DFT results

| compound | space group | case | functional | lowest optical phonon at the zone centre (negative if imaginary) [cm⁻¹] |
|---|---|---|---|---|
| cadmium tin selenide Cd5Sn3Se8 | R-3m | (0001) in-plane biaxial strain of -1.5% | r2SCAN | 43.39 |